Within PBE0-D3(BJ)/SMD//B3LYP-D4, the aqueous Si(OH)3-OSi(OH)3 + HF reaction (Si–O cleavage, SiO2 cluster model) (associative attack at 1 molar etchant, with 6 more water molecules included explicitly) (remark: this method missed its lab check) is found to have a Gibbs energy of the product complex relative to the separated reactants (25 °C) of -6.3 kJ/mol.
Within r2SCAN+rVV10 in VASP, SF6 adsorbate on Si(111) with a complete Si–Cl termination layer (coverage 0.87 × 10¹⁴ cm⁻², molecular state) (remark: not checked against measurements) is found to have an adsorption energy (negative if bound) of -0.19 eV.
Within RPBE//rev-vdW-DF2, Si3H8* → SiH3SiH2SiH2* + H* on NbSi2(10-12), Si-terminated, 7.8 CH3 nm⁻² precoverage (surface cell area 1.53 nm²) (remark: the surface itself rearranges; may include a further rebuilding of the surface; getting through the layer probably has a higher barrier) is found to have an energy of the transition state relative to the gas-phase reactant of 0.96 eV.
Within optB88-vdW//rev-vdW-DF2, the Pt(CH3)2(cod)* → Pt(CH3)2* + cod* step on the (111) facet of Pt (cod: 1,5-cyclooctadiene) (remark: this method puts whole depositions too far uphill) is found to have a reaction energy (each species adsorbed separately) of -0.43 eV.
Within HSE06 ΔSCF on r2SCAN geometries, an O atom (of a hydroxyl; neighbours Ga at 1.88 Å (which has 4 O), Zn at 1.99 Å (4 O); H at 0.985 Å; 0.99 Å from the defect) at interstitial H (charge -1; as a hydroxyl; nearest metals Zn at 2.4 Å, Ga at 2.5 Å, Ga at 2.6 Å, Zn at 2.6 Å and Ga at 2.9 Å) in amorphous gallium-zinc oxide (1:1 Ga:Zn) (remark: a learned potential made the glass; metals trap two of the electrons; without the cell's charged background, about 0.2 eV higher per unit of positive charge) is found to have a core-level O 1s binding-energy shift (relative to its element's mean in the defect-free film) of 1.01 eV.
gaseous NbCl5(thf) (name: pentachloro(tetrahydrofuran)niobium) was studied in ωB97M-V//ωB97X-D3(BJ) (remark: not checked against measurements), where its vertical ionization energy equals 10.44 eV, its adiabatic ionization energy equals 9.40 eV, its vertical electron affinity equals 2.67 eV, its adiabatic electron affinity equals 3.08 eV and its anion vertical detachment energy equals 3.30 eV.
Within r2SCAN+rVV10//rev-vdW-DF2, Si2H6* → SiH3SiH2* + H* on the Si-terminated tetragonal MoSi2(112) surface with 9.7 CO/nm² preadsorbed (surface cell area 1.24 nm²) (remark: the same calculation in rev-vdW-DF2 missed its lab check on clean surfaces' barriers; the surface itself rearranges; the layer has a lower arrangement that the search missed; the layer rearranges into a higher form than its reference, and a lower one may exist; may include a further rebuilding of the surface; a lower path may have been missed; the top lies below the separated reactants or products) is found to have an activation barrier from the adsorbed reactant of 0.31 eV.
AlAs (space group F-43m) doped with 6.8×10²⁰ cm⁻³ Si occupying 3.12% of the As sublattice (periodic dopants in the neutral charge state, lattice vectors of the r2SCAN-relaxed undoped host, spin-orbit effects omitted) was studied in TASK on r2SCAN geometries (remark: not checked against measurements), where its shift on doping of the lowest level into which the valence band edge splits equals -0.403 eV, its spectral weight of the lowest level into which the valence band edge splits equals 16 %, its shift on doping of the second-lowest level into which the valence band edge splits equals 0.184 eV and its spectral weight of the second-lowest level into which the valence band edge splits equals 83 %.
Within PBE0-D3(BJ)/SMD//B3LYP-D4, H3O⁺-promoted hydrolysis of the Si–O bond in the Ga silicate model cluster SiF3-OGa(OH)2(H2O) in water (associative attack at 1 molar etchant, with 3 more water molecules included explicitly) (remark: this method missed its lab check; includes the metal's uptake of water; the metal may hold too few waters; forms with a further bridge, which can be much lower, were left out) is found to have a Gibbs energy of the reactant complex relative to the separated reactants (25 °C) of -13.1 kJ/mol, a Gibbs energy of the first transition state relative to the separated reactants (Si-O forms, 25 °C) of 21.8 kJ/mol, a Gibbs energy of the first intermediate relative to the separated reactants (adduct, 25 °C) of 18.3 kJ/mol, a Gibbs energy of the second intermediate relative to the separated reactants (adduct, 25 °C) of 4.7 kJ/mol, a Gibbs energy of the third transition state relative to the separated reactants (2 H transfers, 25 °C) of 24.1 kJ/mol and a Gibbs energy of the third intermediate relative to the separated reactants (adduct, 25 °C) of 9.0 kJ/mol.
hafnium disilicide in #63 (C49-type, c < a < b, uniaxial tensile stress along [001], other stress components zero) was studied in r2SCAN meta-GGA (remark: past the first instability in r2SCAN), where its volume change (at 26.2% tensile strain) equals 12.7 %.
Within a collision-limit estimate on PBE0-D3(BJ), the gas-phase reaction Hf(NMe2)3(acac) → Hf(NMe2)2(acac) + NMe2 (acac: acetylacetonato) (remark: not checked against measurements) is found to have a log10 of an upper bound on the high-pressure rate constant in s⁻¹ (200 °C) of -10.7, a log10 of an upper bound on the high-pressure rate constant in s⁻¹ (300 °C) of -5.2 and a log10 of an upper bound on the high-pressure rate constant in s⁻¹ (400 °C) of -1.5.
the elementary step WCl5(ads) + H(ads) → WCl4(ads) + HCl(ads) on tetragonal WSi2(112) (Si termination) precovered with 7.2 H nm⁻² (surface cell area 1.24 nm²) was studied in rev-vdW-DF2 (remark: this method missed its lab check on clean surfaces' barriers; the layer rearranges into a higher form than its reference, and a lower one may exist; the barrier may be too low, as DFT didn't follow the whole path; DFT didn't follow the whole path), where its activation barrier from the separately adsorbed reactants equals 1.39 eV.
Substitutional W on the Si site at the Si core of a Lomer dislocation in carborundum in #216 (Burgers vector 1/2⟨110⟩, line along ⟨110⟩, glide plane (001), core structure: 5/7 ring, one defect per 12.3 Å of line) was studied in HSE06 on r2SCAN geometries (remark: the same calculation in r2SCAN missed its lab check in Si; the crystal between the cell's cores is strongly sheared), where its binding energy to the dislocation (positive if they attract, Fermi level 0.34 eV above the valence band) equals 1.40 eV and its binding energy to the dislocation (positive if they attract, Fermi level 2.18 eV above the valence band) equals 1.54 eV.
Within RPBE//r2SCAN+rVV10, the reaction O(surface) + 1/2 S2(g) → S(surface) + 1/2 O2(g) on initially bare rutile SnO2(110), after replacing 7.0 O per nm² by S (1.29 nm² surface cell) (remark: not checked against measurements; sensitive to the slab's thickness) is found to have a mean reaction energy (from zero up to this coverage) of 1.34 eV.
An N atom (bonded to 4 Si at 1.69 to 1.85 Å; 4.3 Å from the defect's centre; 3.4 Å into the amorphous Si3N4 from the interface at the N face (000-1) of Al0.25Ga0.75N) at an N vacancy (charge +3; 0.8 Å into the Al0.25Ga0.75N from the interface at the N face (000-1) of Al0.25Ga0.75N) in a stack of polar-oriented Al0.25Ga0.75N with Si3N4 overlayers was studied in r2SCAN ΔSCF on HSE06 geometries (remark: atoms' shifts narrowly missed their lab check; one small model of the interface), where its core-level N 1s binding-energy shift (relative to the same atom without the defect) equals 1.99 eV.
Within B3LYP-D4/C-PCM, the intermediate in the aqueous cleavage of the Si-O bond of SiF3-OPO(OH)2 (a cluster model of phosphosilicate glass) by H3PO4 (3 further explicit waters, etchant at 1 mol/L, associative path; at this point: adduct) is found to have a Si-O distance (bond to the leaving group) of 1.764 Å.
the aqueous cleavage of the Si-H bond of SiH(NH2)2-H (a cluster model of hydrogen-rich nitride or polysilazane) by water (3 further explicit waters, in pure water, associative path) was studied in ωB97M-V/SMD//B3LYP-D4 (remark: this method missed its lab check), where its electronic energy of the reactant complex relative to the separated reactants equals -28.8 kJ/mol, its electronic energy of the first transition state relative to the separated reactants (Si-O forms and H transfer) equals 28.7 kJ/mol, its electronic energy of the first intermediate relative to the separated reactants (adduct) equals 7.5 kJ/mol, its electronic energy of the second transition state relative to the separated reactants (2 H transfers) equals 8.3 kJ/mol, its electronic energy of the second intermediate relative to the separated reactants (adduct) equals -66.2 kJ/mol and its electronic energy of the third transition state relative to the separated reactants (2 H transfers) equals -25.0 kJ/mol.
gaseous AlOCl (name: chlorooxoaluminium) was studied in binary-encounter-Bethe (BEB) theory on Hartree-Fock orbitals with an ωB97M-V threshold (remark: this method missed its lab check), where its peak total electron-impact ionization cross section equals 7.52 Å².
Within DFT (PBEsol), perovskite SrZrO3 with 1 Bi and 1 K for Sr per 8 formula units (zero-stress geometry in P1, lowest-energy atomic arrangement found, axes chosen so that apc ≤ bpc ≤ cpc) (remark: the same calculation in PBEsol on the r2SCAN+rVV10 structure missed its lab check; functionals give different space groups) is found to have an optical permittivity along a of 4.87, an optical permittivity along b of 4.84 and an optical permittivity along c of 4.87.
molybdenum monophosphide in #187 (WC prototype, fully relaxed shear in the (10-10)[-12-10] slip system) was studied in DFT (PBEsol), where its true shear stress (at 19.6% shear strain) equals 15.4 GPa, its true shear stress (at 21% shear strain) equals 15.3 GPa, its true shear stress (at 22.8% shear strain) equals 14.7 GPa and its true shear stress (at 24.5% shear strain) equals 13.8 GPa.
Within transition-state theory on RPBE//r2SCAN+rVV10, the reaction (O)2Al(OiPr)* + H2O → (O)2Al(OH)* + iPrOH (co-reactant's ligand exchange; following O-H* + AlMe2(OiPr) → O-AlMe(OiPr)* + CH4 and then O-H* + O-AlMe(OiPr)* → (O)2Al(OiPr)* + CH4; the grafted Al is bonded to two O and one OH of the surface) on OH-terminated α-Al2O3(0001) with a bridging-OH coverage of 15.3 per nm² (1.37 nm² surface cell) (remark: r2SCAN+rVV10 missed its lab check on barriers) is found to have a log10 of the rate of crossing the barrier in s⁻¹ (from the gas at 1 Torr, per free site, 100 °C) of -5.6, a log10 of the rate of crossing the barrier in s⁻¹ (from the gas at 1 Torr, per free site, 200 °C) of -4.0, a log10 of the rate of crossing the barrier in s⁻¹ (from the gas at 1 Torr, per free site, 300 °C) of -3.0, a log10 of the rate of crossing the barrier in s⁻¹ (from the gas at 1 Torr, per free site, 400 °C) of -2.3, a log10 of the rate constant of crossing the barrier in s⁻¹ (from the adsorbed state, 100 °C) of 2.7 and a log10 of the rate constant of crossing the barrier in s⁻¹ (from the adsorbed state, 200 °C) of 4.8.
Within DD-PBE0 on HSE06 geometries, C on O's site next to C on O's site in HfO2 in Pca21 (charge -1, spin 1/2, on the O site with 4 Hf at a mean 2.18 Å and the O site with 4 Hf at a mean 2.18 Å, about C1 symmetry, nucleus: Hf with 6 O at 2.05 to 2.42 Å and 1 C at 2.52 Å, 2.52 Å from the atom with the most spin) (remark: the electron may be partly the host's own) is found to have a net spin on the atom (in its Voronoi cell) of 0.055 electrons.
tungsten monocarbide in #187 (WC-type, [0001] tension under a constant hydrostatic tensile stress of 2 GPa, other stress components relaxed, stress and strain relative to the hydrostatic state) was studied in r2SCAN meta-GGA (remark: past the first instability in r2SCAN), where its true tensile stress (at 12.5% tensile strain) equals 82.5 GPa, its true tensile stress (at 15% tensile strain) equals 92.2 GPa, its true tensile stress (at 17.5% tensile strain) equals 99.9 GPa, its true tensile stress (at 20% tensile strain) equals 105.2 GPa, its true tensile stress (at 22.5% tensile strain) equals 108.3 GPa and its true tensile stress (at 25% tensile strain) equals 109.6 GPa.
polar orthorhombic (Pca21) ZrO2 with La on 6.25% of the cation sites and F on 3.12% of the anion sites (stress-free, one quasi-random Zr30La2O62F2 cell, uniform polarization reversal with oxygen crossing the cation planes, through Pbcm) was studied in DFT-LDA (remark: not checked against measurements), where its switching barrier equals 136.4 meV per formula unit, its energy of the reversed state relative to the start, with the dopants left in place equals 5.1 meV per formula unit and its spontaneous polarization (half the charge switched along c) equals 66.6 μC/cm².
Re solute substituting for Ag at the edge dislocation with Burgers vector 1/2⟨110⟩ in metallic silver in #225 (b = 1/2⟨110⟩, ξ ∥ ⟨112⟩, (111) glide plane, defect repeated periodically every 9.9 Å along the line) was studied in DFT (PBEsol), where its distance from Re to its nearest atom (at the core) equals 2.77 Å, its Löwdin charge of Re (at the core) equals -0.44 e, its distance of its best site from the core's centre equals 6.3 Å and its excess Voronoi volume of its best site in the clean core equals -1.3 %.
an interstitial H defect in the near-interface region of an amorphous Al2O3/monolayer MoS2 stack (monolayer MoS2, 0.3 Å from interface 2, O CN = 1 at q = +1, S CN = 1 at q = -1) was studied in HSE06+D3(BJ) (remark: one site in one model; shallow levels aren't counted; includes a wider rearrangement of the stack; its depth differs with its charge), where its stable charge across the gap of monolayer MoS2 equals 1 e.
Within DD-r2SCAN, a pair made of Hf on the Si site and F on the O site in alpha-quartz silicon(IV) oxide (μ_tot(q = 0) = 1 μB, μ_tot(q = -1) = 0 μB, q = 0 in a metastable atomic configuration) (remark: one charge is never the lowest (negative U); it has rearranged away from the named sites; one vibration describes it poorly; such barriers missed their lab check, and real ones can be far lower) is found to have a classical capture barrier from the configuration-coordinate curves (electron capture at charge 0) of 0.47 eV and a Marcus capture barrier (electron capture at charge 0) of 0.23 eV.
centrosymmetric tetragonal P42/nmc Hf0.5Zr0.5O2 with S on 6.25% of the anion positions (zero stress, one Hf16Zr16O60S4 special quasirandom structure (SQS)) was studied in HSE06 on r2SCAN+rVV10 geometries (remark: not checked against measurements; the tetragonal cell is distorted, and is tetragonal only on average), where its theoretical band gap (counting any defect levels) equals 3.53 eV.
Within DD-PBE0 on HSE06 geometries, La on Zr's site next to a vacancy of O in ZrSiO4 in I41/amd (charge +2, spin 1/2, about C1 symmetry, nucleus: Si with 4 O at 1.61 to 1.65 Å, 2.89 Å from the atom with the most spin) (remark: the defect's images may have set the spin's place) is found to have a net spin on the atom (in its Voronoi cell) of -0.004 electrons.
Mg+W co-substituted Hf0.5Zr0.5O2 with the tetragonal P42/nmc structure (cation-site fractions: 6.25% Mg, 6.25% W) (zero stress, one Hf14Zr14Mg2W2O64 special quasirandom structure (SQS)) was studied in DFT-LDA (remark: not checked against measurements; the tetragonal cell is distorted, and is tetragonal only on average), where its theoretical band gap (counting any defect levels) equals 2.77 eV.
A Ga atom (bonded to 1 N at 1.91 Å and 4 O at 1.93 to 2.11 Å; bonded to the added N; 0.9 Å into the amorphous In3GaZn2O8 from the interface) at an O vacancy with added N (charge -1; 0.1 Å into the amorphous In3GaZn2O8 from the interface) in a stack of amorphous Al2O3 on amorphous In3GaZn2O8 was studied in r2SCAN ΔSCF on HSE06 geometries (remark: atoms' shifts narrowly missed their lab check; one small model of the interface), where its core-level Ga 2p binding-energy shift (relative to the mean line inside the amorphous In3GaZn2O8 without the defect) equals -0.18 eV.
Within DFT (PBEsol), ZB AlN containing 16.7% calcium and 16.7% germanium (cation basis) (zero stress, one Al32Ca8Ge8N48 special quasirandom structure (SQS)) (remark: the same calculation in HSE06 missed its lab check) is found to have a theoretical band gap (counting any defect levels) of 1.77 eV.